Computed values

formula; symmetry; system; method; result
RuAsSe; P21/c; Cl_Se center, 1 of 12 replaced; HSE06 hybrid DFT; "calculated maximum gap around the Fermi energy 0.877 eV; calculated energy separation between the highest filled and lowest empty states 0.877 eV; net μ_spin per cell 1 μ_B; maximum local spin moment 0.384 μ_B"
In4HgTe3; P2/c; Vac_In⁰ center (next to 2 Hg and 4 Te), supercell of 32 atoms; HSE06 hybrid DFT; near-Fermi-level density of states (DOS, window half-width ≈ 0.4 eV) 0.314 states/eV per atom
Zr4C2SbS; P-6m2; (11-20) facet, 8.5 Å thick film; vdW-DF2; near-Fermi-level density of states (DOS, window half-width ≈ 0.2 eV) 0.548 states/eV per atom
Mg2Ir3Zn6; C2/m; (001) surface, 9.5 Å film; r2SCAN meta-GGA; near-Fermi-level density of states (DOS, window half-width ≈ 0.2 eV) 0.344 states/eV per atom
Nb5Ru6Pt; C2/m; Zr_Nb center (site 3 of 3), 1 of 10 replaced; vdW-DF2; near-Fermi-level density of states (DOS, window half-width ≈ 0.4 eV) 0.823 states/eV per atom
Sr2In2O5; -; (100)-cut slab, slab thickness of about 14 Å, indexed in the ordered cell, Sr atoms nearest the surface replaced with Pb; rev-vdW-DF2; ionization energy 5.07 eV
ordered Hg0.25Zn0.75Se; P3m1; (11-20) facet, 10.1 Å thick film; DFT-LDA; calculated lowest direct band-gap energy E_dir 1.147 eV
RhCo2Ni; P4mm; (110) facet, 7.2 Å thick film; rMS-RPBEl; magnetic moment 1.42 μB per atom